First-principles data

At the r²SCAN level, yttrium cobaltite (Cc) shows a density of 5.30 g/cm^3, an energy relative to the most stable decomposition products of 128 meV/atom and a cohesive energy of 5.97 eV/atom.
According to r²SCAN, face-centered cubic tantalum has a density of 16.13 g/cm^3, a cohesive energy of 7.71 eV/atom and an electronic density of states at the Fermi level N(EF) of 1.087 per eV per atom. As measured, Ta (Im-3m) has a density of 16.6 g/cm³ (bulk) and a cohesive energy of 186.8 kcal/mol (298 K).
According to r²SCAN, clinopyroxene CaNiGe2O6 has a density of 4.81 g/cm^3, an energy relative to the most stable decomposition products of 9 meV/atom and a cohesive energy of 5.22 eV/atom.
According to r²SCAN, zirconium tin silicide (Zr6SnSi2) (P4/ncc) has a density of 6.48 g/cm^3, an energy relative to the most stable decomposition products of 60 meV/atom, a cohesive energy of 5.89 eV/atom and an electronic density of states at the Fermi level N(EF) of 0.45 per eV per atom.
According to r²SCAN, zirconium copper silicide (Zr2CuSi) (C2/m) has a density of 6.40 g/cm^3, an energy relative to the most stable decomposition products of 68 meV/atom, a cohesive energy of 5.57 eV/atom and an electronic density of states at the Fermi level N(EF) of 0.60 per eV per atom.
At the r2SCAN+rVV10 level, phosphorus pentabromide (Pmmn) shows a density of 3.58 g/cm^3 and a cohesive energy of 2.16 eV/atom. Experimentally, PBr5 (orthorhombic, Pbcm) has a density of 3.46 g/cm³ (293 K).
According to r2SCAN+rVV10, Au5Ge2As3 (P-1) has a density of 11.01 g/cm^3, an energy relative to the most stable decomposition products of 25 meV/atom, a cohesive energy of 3.68 eV/atom and an electronic density of states at the Fermi level N(EF) of 0.17 per eV per atom.
According to r²SCAN, Li4HfF8 (Pnma) has a density of 4.67 g/cm^3, an energy relative to the most stable decomposition products of -5 meV/atom and a cohesive energy of 5.07 eV/atom.
According to r²SCAN, Al2Ge (Cmcm) has a density of 3.60 g/cm^3, an energy relative to the most stable decomposition products of 82 meV/atom, a cohesive energy of 3.61 eV/atom and an electronic density of states at the Fermi level N(EF) of 0.33 per eV per atom.
At the r2SCAN+U level, wurtzite cobalt(II) oxide (P63mc) shows a density of 5.21 g/cm^3 and an energy relative to the most stable decomposition products of -72 meV/atom. When CoO (phase not stated) is measured, the density is 6.45 g/cm³ (cubic).
According to r²SCAN, intermetallic WNiRu (P-6m2) has a density of 14.38 g/cm^3, an energy relative to the most stable decomposition products of -5 meV/atom, a cohesive energy of 6.36 eV/atom and an electronic density of states at the Fermi level N(EF) of 0.52 per eV per atom.
At the r²SCAN level, Cd4O3Te (P-43m) shows a density of 6.54 g/cm^3, an energy relative to the most stable decomposition products of 226 meV/atom, a cohesive energy of 2.74 eV/atom and an electronic density of states at the Fermi level N(EF) of 0.03 per eV per atom.
At the r2SCAN+rVV10 level, zinc tin arsenide (R3m) shows a density of 5.56 g/cm^3, an energy relative to the most stable decomposition products of 41 meV/atom, a cohesive energy of 3.03 eV/atom and an electronic density of states at the Fermi level N(EF) of 0.02 per eV per atom. Measurements on ZnSnAs2 (I-42d) find a density of 5.53 g/cm³ (298 K, pycnometry).
According to r²SCAN, barium vanadium oxide (BaVO3) (P63/mmc) has a density of 6.18 g/cm^3, an energy relative to the most stable decomposition products of 40 meV/atom, a cohesive energy of 6.04 eV/atom and an electronic density of states at the Fermi level N(EF) of 0.12 per eV per atom.
At the r²SCAN level, intermetallic Ti2CrFe2Ga (C2/m) shows a density of 6.68 g/cm^3, a cohesive energy of 4.33 eV/atom and an electronic density of states at the Fermi level N(EF) of 0.545 per eV per atom.
At the r²SCAN level, Ba2Zn3Se5 (I4/mmm) shows a density of 4.59 g/cm^3, an energy relative to the most stable decomposition products of 338 meV/atom, a cohesive energy of 3.24 eV/atom and an electronic density of states at the Fermi level N(EF) of 0.38 per eV per atom.